| Formula | Symmetry | System | Functional | Remark | Result | experiment |
|---|---|---|---|---|---|---|
| CrCo2PdN | P4/mmm | - | hybrid DFT (HSE06) | - | net moment 1.33 μB/atom | - |
| Ti₃MnS₆ | #148 | - | PBEsol+DMFT | - | largest lasting moment of a d shell in the paramagnet 3.342 μB; largest instantaneous moment of a d shell 3.555 μB | - |
| TaTi3V6W2 | R3m | - | DFT (PBEsol) | - | density of states within about 0.4 eV of the Fermi level 1.507 states/eV per atom | - |
| CdV₂O₆ | #162 | - | DFT (r2SCAN) | doubtful | mean electron mass 3.91 m_e | - |
| Ba₂C₂Cl | #15 | - | SevenNet-0 (machine-learned potential) | - | volume 28.5 Å³/atom | - |
| CoPdCu | #44 | - | PBEsol+DMFT | - | largest lasting moment of a d shell in the paramagnet 1.722 μB; largest instantaneous moment of a d shell 1.895 μB | - |
| Mn₂HfTeO₈ | #65 | spins ferromagnetic | DFT (r2SCAN) | doubtful: it relaxed to a cell whose proportions differ from the given one's by over 8% | energy of formation -2.20 eV/atom | - |
| ScLaAl₂O₆ | #164 | - | DFT (PBEsol) | - | mean electron mass 0.41 m_e | - |
| corundum-type In₂O₃ | - | -1.5% uniaxial strain along [1-100] | hybrid DFT (HSE06) | - | calculated band gap 2.76 eV | unstrained In2O3 (corundum (α), R-3c): optical gap = 3.7 eV |
| Ag₆Co | #148 | - | MACE-MPA-0 (machine-learned potential) | without LO-TO splitting | top optical phonon 152 cm-1 | - |
| YCuS2 | C2/m | - | DFT-LDA | - | hole mass (harmonic mean over directions) 0.531 m_e | - |
| MnGa₂ | #123 | - | DFT (PBEsol) | - | energy of formation -0.20 eV/atom | - |
| Sc₄GeAsTe₂ | #10 | - | DFT (r2SCAN) | - | density of states within about 0.2 eV of the Fermi level 0.326 states/eV per atom; shear modulus (Hill average) 49.97 GPa; Young's modulus (Hill average) 122.8 GPa; Poisson's ratio (Hill average) 0.229; longitudinal speed of sound in a polycrystal 5.216 km/s; transverse speed of sound in a polycrystal 3.092 km/s | - |
| Nb₉AsO₂₅ | #85 | +3% uniaxial strain along [110], other dimensions held | DFT (PBEsol) | doubtful | mean electron mass 1.07 m_e | - |
| CrFe₃ | #194 | - | DFT (PBEsol) | - | density of states within about 0.2 eV of the Fermi level 1.196 states/eV per atom; spin polarisation near the Fermi level -8.22 %; largest spin moment on one atom 0.433 μB | - |
| C3Te2 | Cmce | at 4 GPa | r2SCAN+D3(BJ) | - | density 5.664 g/cm³; mean distance to the nearest neighbour 1.638 Å; shortest distance from C to its first shell of neighbours 1.300 Å; longest distance from C to its first shell of neighbours 1.300 Å; change in volume -33.99 % | - |
| VCu | #221 | - | RPA@PBEsol | doubtful: it includes the strain energy of another functional's geometry | energy of formation 0.23 eV/atom | - |
| GaAsS₄ | #82 | - | DFT (r2SCAN) | - | shear modulus (Hill average) 15.28 GPa; Young's modulus (Hill average) 37.55 GPa; elastic constant C11 40.87 GPa; elastic constant C12 2.06 GPa; elastic constant C13 23.83 GPa | - |
| Au₂HgSiSe₄ | #121 | - | vdW-DF2 | - | lowest optical phonon at the zone centre (negative if imaginary) -28.81 cm⁻¹ | - |
| TaTi5C4 | P3m1 | - | HSE12s | - | calculated band gap 0.00 eV | - |
| SrCaPt6In4 | P6/mmm | - | r2SCAN-L | - | volume 21.1 Å³/atom | - |
| PbSrAsSbO₆ | #216 | - | DFT (PBEsol) | doubtful: two programs disagree under PBEsol | calculated band gap 0.27 eV | - |
| Pb₃HgS₄ | #25 | - | DFT (r2SCAN) | - | energy of formation -0.50 eV/atom | - |
| C₂H₇N₃S₂ | #2 | - | r2SCAN+D3(BJ) | - | volume 9.6 Å³/atom | - |